SrCo4Ga8 in I4/mmm by r²SCAN → net moment 0.41 μB/atom
YAu in Pnma by r²SCAN → interband ε2 (3 eV) 6.1, interband ε2 (5 eV) 5.3
MnIBr in P21/c by r²SCAN+U+rVV10 → electrons per atom (filled shells, Mn 3d) 5.2, band centre from the valence band top (filled shells, Mn 3d) -3.71 eV, electrons per atom (filled shells, I 5p) 5.5, band centre from the valence band top (filled shells, I 5p) -1.84 eV, electrons per atom (filled shells, Br 4p) 5.6, band centre from the valence band top (filled shells, Br 4p) -2.62 eV
YRuAl in Pnma by r²SCAN → reflectance (450 nm) 60 %, reflectance (550 nm) 65 %, reflectance (633 nm) 65 %, reflectance (650 nm) 65 %
PbCl2-type barium chloride by r²SCAN+rVV10 shifted to the HSE06 gap → onset of direct absorption at 1 per μm 6.94 eV, theoretical onset above band gap 0.65 eV, onset of direct absorption at 10 per μm 7.33 eV, direct absorption at 589 nm 0.00 per μm, efficiency of an ideal solar cell 0.5 μm thick by direct absorption 0.0 %
Au8ZnIn2 in Immm by r²SCAN → states at Fermi level with spin-orbit coupling 0.29 per eV per atom
Y3Ru4Ga4 in Immm by r²SCAN → resistivity times mean free path along worst axis 44.6 ×10⁻¹⁶ Ω m², spin polarisation of current 2 %
HgInF in P4/nmm by r²SCAN → volume 21.7 Å³/atom
Hf(SeO4)2 in P-3m1 by r²SCAN+rVV10 → electron density of states mass 0.62 m_e, effective density of conduction states at 300 K 1.2e+19 per cm³, distance to the next conduction band 1.03 eV, hole mass 5.7 m_e, hole density of states mass 13 m_e, effective density of valence states at 300 K 1.1e+21 per cm³
Ba3Gd2O7 in I4/mmm by r²SCAN → colour CIELAB (L*) 52, colour CIELAB (a*) 8, colour CIELAB (b*) 50, colour CIELAB (C*) 50
KRuBr6 in F-43m by r²SCAN+rVV10 → quadrupole coupling size (Ru) 0.150 MHz, highest NQR line (Ru) 0.045 MHz, field gradient Vzz (Br) 40.2 ×10²¹ V/m², field gradient's asymmetry (Br) 0.11, quadrupole coupling size (Br) 300 MHz, highest NQR line (Br) 150 MHz
Ca4InSi3 in Pmm2 by r²SCAN → unscreened plasma energy of free electrons 2.45 eV, least unscreened plasma energy over polarisations 0.60 eV, lowest plasmon 12.82 eV, sunlight absorbed by an opaque piece 58 %, daylight through a 10 nm film 32 %, width of hyperbolic range 0.34 eV
ZrGa in Cmcm by r²SCAN → absorption of a small sphere in water (400 to 700 nm) 15 μm²/μm³, absorption of a small sphere in water (700 to 1350 nm) 7.1 μm²/μm³
ZrTa2 in P63/mmc by r²SCAN → shear modulus 28.9 GPa, Young's modulus 81.7 GPa, Poisson ratio 0.41, density 12.5 g/cm³, hydrostatic bulk modulus 158 GPa, universal anisotropy index 0.32
InZr4N3 in P63/mmc by r²SCAN → electrons per atom (filled shells, N 2p) 4.1, band centre from the Fermi level (filled shells, N 2p) -5.41 eV
GdBe2B4O8(BO3) in Pna21 by r²SCAN → hole mass (along c) 4.1 m_e, hole mass (along b) 7.9 m_e